{"compound": "an isolated pair of neutral Cl and Te atoms", "system": "lowest electronic state found, relative to the separate atoms", "method": "scalar-relativistic Hartree-Fock", "remark": "not checked against measurements", "interaction energy (0.6 Å apart) [eV]": 956.7, "interaction energy (0.7 Å apart) [eV]": 572.7, "interaction energy (0.8 Å apart) [eV]": 357.5, "interaction energy (0.9 Å apart) [eV]": 234.7, "interaction energy (1 Å apart) [eV]": 158.9, "interaction energy (1.1 Å apart) [eV]": 109.1}